DFT results

Q: What does HSE give for the C(P) defect in Be2Ge2AsP3 (C2, monoclinic) (Wyck. 2b, frac. coords. 0 0.78 0.5)?
A: The (−1/0) charge transition level above the VBM is 0.04 eV and the (−1/0) charge transition level below the CBM is 1.45 eV.

Task: estimate the HSE result for the La(Pb) defect in beta-PbO.
Answer: (0/+1) charge transition level above the VBM 2.96 eV and (0/+1) charge transition level below the CBM 0.00 eV

Task: estimate the r²SCAN with HSE06 band edges result for the V(N) defect in layered hexagonal MgMoN2.
Answer: (0/+1) charge transition level above the VBM 0.26 eV, (0/+1) charge transition level below the CBM 0.99 eV, (−1/0) charge transition level above the VBM 0.67 eV and (−1/0) charge transition level below the CBM 0.58 eV

Q: What does HSE give for the N(O)–Mg(Ti) pair in anatase TiO2 (I41/amd, tetragonal) (remark: Mg_Ti–N_O(+5) has rearranged away from the named sites; Mg_Ti–N_O(+5) may not be converged)?
A: The (+2/+5) charge transition level above the VBM is 2.25 eV and the (+2/+5) charge transition level below the CBM is 1.40 eV.

Q: What does HSE give for the Y(Zr)–P(Si) pair in zircon (ZrSiO4)?
A: The (0/+1) charge transition level above the VBM is 0.04 eV, the (0/+1) charge transition level below the CBM is 6.42 eV, the (−2/0) charge transition level above the VBM is 5.85 eV and the (−2/0) charge transition level below the CBM is 0.61 eV.

Task: estimate the HSE result for the Ag(Mg) defect in AgMg2GaTe4 (I-42m, tetragonal).
Answer: (−1/0) charge transition level above the VBM 0.39 eV and (−1/0) charge transition level below the CBM 1.79 eV

Task: estimate the DD-RSH-CAM result for the H(i) defect in La3YO6 (R-3, rhombohedral).
Answer: (−1/+1) charge transition level above the VBM 4.41 eV and (−1/+1) charge transition level below the CBM 2.29 eV

Q: What does r²SCAN+rVV10 with HSE06 band edges give for interstitial Se in CaGa2Se4 (I422)?
A: The (−2/−1) charge transition level above the VBM is 2.48 eV and the (−2/−1) charge transition level below the CBM is 0.15 eV.

Q: What does r²SCAN with HSE06 band edges give for the V(Si) defect in BeAl2SiN4 (I-42m, tetragonal)?
A: The (−4/−3) charge transition level above the VBM is 4.57 eV and the (−4/−3) charge transition level below the CBM is 0.12 eV.

Q: What does HSE give for the O(i) defect in scheelite-type SrCrO4?
A: The (0/+2) charge transition level above the VBM is 1.57 eV, the (0/+2) charge transition level below the CBM is 2.27 eV, the (−2/0) charge transition level above the VBM is 3.55 eV and the (−2/0) charge transition level below the CBM is 0.30 eV.

Task: estimate the r²SCAN+rVV10 with HSE06 band edges result for the F(Te) defect in ordered Cd0.8Zn0.2Te (R3m, rhombohedral) (Wyckoff position 3a (0, 0, 0.15)).
Answer: (−1/+1) charge transition level above the VBM 1.22 eV and (−1/+1) charge transition level below the CBM 0.35 eV

Task: estimate the HSE result for the V(S) defect in LaBiCu2O2S2 (P4mm, tetragonal) (Wyckoff position 1a (0, 0, 0.51)) (remark: further charges may be stable).
Answer: (0/+2) charge transition level above the VBM 0.74 eV and (0/+2) charge transition level below the CBM 0.67 eV

Task: estimate the r²SCAN result for the Si(Hf)–In(Hf) pair in m-HfO2 (remark: some electrons of In_Hf–Si_Hf(-2) may be the host's own).
Answer: (−2/−1) charge transition level above the VBM 4.09 eV

Task: estimate the r²SCAN with HSE06 band edges result for the Mg(In) defect in ordered In0.5Al0.5N (I-42d, tetragonal) (remark: further charges may be stable).
Answer: (−1/0) charge transition level above the VBM 0.59 eV and (−1/0) charge transition level below the CBM 1.94 eV

Q: What does HSE give for the V(N) defect in MgAl2SiN4 (I-42m, tetragonal)?
A: The (−1/0) charge transition level above the VBM is 4.46 eV and the (−1/0) charge transition level below the CBM is 0.03 eV.

Task: estimate the HSE result for Al on Sn's site in MgSnN2 (I-42d) (remark: further charges may be stable).
Answer: (−1/0) charge transition level above the VBM 0.57 eV and (−1/0) charge transition level below the CBM 1.60 eV

Q: What does DD-RSH-CAM give for interstitial H in Y4Ga2O9 (P21/c)?
A: The (−1/+1) charge transition level above the VBM is 4.77 eV and the (−1/+1) charge transition level below the CBM is 2.12 eV.

Q: What does r²SCAN+rVV10 with HSE06 band edges give for the Sn(Bi) defect in BiO(IO3) (Pca21, orthorhombic) (remark: further charges may be stable)?
A: The (−1/+1) charge transition level above the VBM is 2.33 eV and the (−1/+1) charge transition level below the CBM is 1.21 eV.

Q: What does r²SCAN give for the Al(Zn)–Al(Zn) pair in zinc-blende ZnTe?
A: The (0/+2) charge transition level above the VBM is 1.44 eV.

Q: What does r²SCAN with HSE06 band edges give for the V(Li) defect in LiAsF6 (R-3, rhombohedral) (remark: further charges may be stable)?
A: The (−1/0) charge transition level above the VBM is 2.93 eV and the (−1/0) charge transition level below the CBM is 5.44 eV.

Q: What does HSE give for the As(Si) defect in gamma-Ca2SiO4?
A: The (−1/+1) charge transition level above the VBM is 4.02 eV and the (−1/+1) charge transition level below the CBM is 1.93 eV.

Task: estimate the r²SCAN result for N on O's site next to Y on La's site in hexagonal La2O3 (P-3m1) (remark: the host may rearrange around N_O–Y_La(+2)).
Answer: (0/+2) charge transition level above the VBM 1.24 eV

Task: estimate the r²SCAN with HSE06 band edges result for the K(Ba) defect in BaSm2PtO5 (P4/mbm, tetragonal) (remark: further charges may be stable; 4f levels left out).
Answer: (−1/0) charge transition level above the VBM 0.63 eV and (−1/0) charge transition level below the CBM 3.27 eV

Q: What does r²SCAN with HSE06 band edges give for the Si(Sb) defect in kyawthuite (BiSbO4) (C2/c, monoclinic)?
A: The (−1/0) charge transition level above the VBM is 1.24 eV and the (−1/0) charge transition level below the CBM is 3.05 eV.

Q: What does r²SCAN with HSE06 band edges give for the H(i) defect in PdP2 (C2/c, monoclinic)?
A: The (0/+1) charge transition level above the VBM is 0.86 eV and the (0/+1) charge transition level below the CBM is 0.14 eV.

Q: What does PBE0 give for the V(Be)–B(Be) pair in bromellite (BeO) (remark: some electrons of B_Be–v_Be(-5) may be the host's own; B_Be–v_Be(-5) may not be converged)?
A: The (−5/−3) charge transition level above the VBM is 9.67 eV.

Task: estimate the r²SCAN with HSE06 band edges result for N on S's site in CdZnS2 (Pna21) (site 4a at 0.07 0.61 0.64) (remark: further charges may be stable).
Answer: (0/+2) charge transition level above the VBM 0.17 eV, (0/+2) charge transition level below the CBM 2.51 eV, (−1/0) charge transition level above the VBM 0.72 eV and (−1/0) charge transition level below the CBM 1.96 eV

Q: What does HSE give for the Ti(i) defect in 2H-WSe2 (remark: further charges may be stable)?
A: The (+1/+2) charge transition level above the VBM is 1.10 eV and the (+1/+2) charge transition level below the CBM is 0.42 eV.

Task: estimate the HSE result for the V(Al) defect in Bi2Al4O9 (Pbam, orthorhombic) (Wyck. 4e, frac. coords [0, 0, 0.26]) (remark: further charges may be stable).
Answer: (−3/−2) charge transition level above the VBM 1.48 eV and (−3/−2) charge transition level below the CBM 2.62 eV

Task: estimate the DD-RSH-CAM result for the V(O) defect in CaAs2O6 (P-31m, trigonal).
Answer: (0/+2) charge transition level above the VBM 4.67 eV, (0/+2) charge transition level below the CBM 3.01 eV, (−1/0) charge transition level above the VBM 6.03 eV, (−1/0) charge transition level below the CBM 1.64 eV, (−2/−1) charge transition level above the VBM 6.37 eV and (−2/−1) charge transition level below the CBM 1.30 eV

Q: What does HSE give for N on O's site next to interstitial F in monoclinic ZrO2 (P21/c) (remark: N_O–F_i(+3) can rearrange into a lower defect; the host may rearrange around N_O–F_i(+3); N_O–F_i(0) can rearrange into a lower defect; N_O–F_i can rearrange into a lower defect)?
A: The (0/+3) charge transition level above the VBM is 1.95 eV and the (0/+3) charge transition level below the CBM is 3.26 eV.

Q: What does r²SCAN with HSE06 band edges give for the V(Mg) defect in monoclinic MgWO4 (remark: further charges may be stable)?
A: The (+3/+4) charge transition level above the VBM is 0.07 eV, the (+3/+4) charge transition level below the CBM is 4.77 eV, the (+2/+3) charge transition level above the VBM is 0.72 eV, the (+2/+3) charge transition level below the CBM is 4.13 eV, the (−1/+2) charge transition level above the VBM is 1.27 eV and the (−1/+2) charge transition level below the CBM is 3.58 eV.